Simulation summary

YCoAl₂ (space group Cmcm, orthorhombic), (001) facet, slab thickness = 10.5 Å
functional: r²SCAN
surface formation energy: 1.67 J m⁻²

CrIr₂Zn (space group P4/mmm, tetragonal), (110) facet, slab thickness = 5.8 Å
functional: PET-OMat-S (machine-learned potential)
surface formation energy: 2.44 J m⁻²

Sc₂CrF₈ (space group C2/m, monoclinic), (110) facet, slab thickness = 15.3 Å
functional: N12
remark: doubtful: it includes the strain energy of another functional's geometry
surface formation energy: 0.47 J m⁻²

β-MoGe2 (space group I4/mmm), (100) surface, 6.6 Å film
functional: r²SCAN
surface formation energy: 2.12 J m⁻²

PdZnF₆ (space group R-3, rhombohedral), (11-20) facet, slab thickness = 5.0 Å
functional: PET-OMat-S+D3(BJ) (machine-learned potential)
surface formation energy: 0.85 J m⁻²

Hf₆ZnSn₂ (space group P-62m, hexagonal), (10-10) facet, slab thickness = 19.8 Å
functional: MS1
remark: doubtful: it includes the strain energy of another functional's geometry
surface formation energy: 1.92 J m⁻²

Na₂AgPO₄ (space group I-42m, tetragonal), (100) facet, slab thickness = 9.6 Å
functional: r²SCAN
surface formation energy: 0.82 J m⁻²

Au₂SnSb (space group R-3m, rhombohedral), (11-20) facet, slab thickness = 4.1 Å
functional: PET-OMAD-S (machine-learned potential)
surface formation energy: 0.60 J m⁻²

InGaNAs (space group R3m), (11-20) surface, 3.7 Å film
functional: r2SCAN+D3(BJ)
surface formation energy: 0.40 J m⁻²

FeCo2 (space group C2/m), (110) surface, 10.2 Å film
functional: PET-OMat-S (machine-learned potential)
surface formation energy: 2.47 J m⁻²

Ba₂Mg₂Ga (space group C2/c, monoclinic), (010) facet, slab thickness = 11.1 Å
functional: r²SCAN
surface formation energy: 0.60 J m⁻²

RhGa₃ (space group P4₂/mnm, tetragonal), (100) facet, slab thickness = 16.2 Å
functional: PET-MAD-S 1.6 (machine-learned potential)
surface formation energy: 1.44 J m⁻²

Ba2ThAg2Se5 (space group C2/m), (100) surface, 6.3 Å film
functional: GGA-PBEsol
surface formation energy: 0.53 J m⁻²

Nb₄CoAs (space group P4/mcc, tetragonal), (101) facet, slab thickness = 7.8 Å
functional: rMS-RPBEl
remark: doubtful: it includes the strain energy of another functional's geometry
surface formation energy: 2.18 J m⁻²

NbW₂Mo (space group Fm-3m, cubic), (110) facet, slab thickness = 6.7 Å
functional: r2SCAN+SOC
remark: doubtful: it includes the strain energy of another functional's geometry
surface formation energy: 3.25 J m⁻²

Pb2CdS3 (space group Cmcm), (001) surface, 11.7 Å film
functional: GGA-PBEsol
surface formation energy: 0.19 J m⁻²

Y₃Cu₄Si₂ (space group C2/m, monoclinic), (110) facet, slab thickness = 7.6 Å
functional: MS1
remark: doubtful: it includes the strain energy of another functional's geometry
surface formation energy: 1.62 J m⁻²

CaZrV₂O₈ (space group I-4m2, tetragonal), (100) facet, slab thickness = 3.5 Å
functional: PET-OMat-S (machine-learned potential)
surface formation energy: 0.56 J m⁻²

Rh3Cu (space group I4/mmm), (100) surface, 7.5 Å film
functional: GGA-PBEsol
surface formation energy: 2.53 J m⁻²

AuSnSb2 (space group Cmmm), (100) surface, 11.8 Å film
functional: DFT-LDA
remark: doubtful: it includes the strain energy of another functional's geometry
surface formation energy: 0.48 J m⁻²

TaW₂Mo₄ (space group Cm, monoclinic), (010) facet, slab thickness = 7.9 Å
functional: HSE
remark: doubtful: it includes the strain energy of another functional's geometry
surface formation energy: 3.95 J m⁻²

LaRh₂B₂N (space group I4/mmm, tetragonal), (100) facet, slab thickness = 3.9 Å
functional: MS0
remark: doubtful: it includes the strain energy of another functional's geometry
surface formation energy: 1.95 J m⁻²

Nb₃Au₂ (space group I4/mmm, tetragonal), (110) facet, slab thickness = 9.5 Å
functional: r2SCAN+SOC
remark: doubtful: it includes the strain energy of another functional's geometry
surface formation energy: 1.83 J m⁻²

Sr₄Ca₃ (space group I4/mmm, tetragonal), (110) facet, slab thickness = 9.7 Å
functional: HSE
remark: doubtful: it includes the strain energy of another functional's geometry
surface formation energy: 0.39 J m⁻²

Sc5Fe (space group C2/m), (110) surface, 12.2 Å film
functional: MS-PBEl
remark: doubtful: it includes the strain energy of another functional's geometry
surface formation energy: 1.65 J m⁻²

BaIrO₃ (space group P6₃mc, hexagonal), (10-10) facet, slab thickness = 9.9 Å
functional: r2SCAN+D3(BJ)
surface formation energy: 0.72 J m⁻²

CaIn2SnBi2 (space group Pmc21), (110) surface, 8.6 Å film
functional: HSE
remark: doubtful: it includes the strain energy of another functional's geometry
surface formation energy: 0.32 J m⁻²

Zr₄PtGa (space group P4/mcc, tetragonal), (101) facet, slab thickness = 8.4 Å
functional: PET-OMat-S (machine-learned potential)
surface formation energy: 1.62 J m⁻²

V₂CoPd (space group P4/mmm, tetragonal), (110) facet, slab thickness = 5.5 Å
functional: WC
remark: doubtful: it includes the strain energy of another functional's geometry
surface formation energy: 2.67 J m⁻²

HfTa₂C₂ (space group Immm, orthorhombic), (010) facet, slab thickness = 6.5 Å
functional: r²SCAN
surface formation energy: 2.32 J m⁻²

MgV₄S₈ (space group F-43m, cubic), (001) facet, slab thickness = 4.9 Å
functional: HSE
remark: doubtful: it includes the strain energy of another functional's geometry
surface formation energy: 0.25 J m⁻²

C40 TiSi2 (space group P6222), (11-20) surface, 6.2 Å film
functional: HISS
remark: doubtful: it includes the strain energy of another functional's geometry
surface formation energy: 2.03 J m⁻²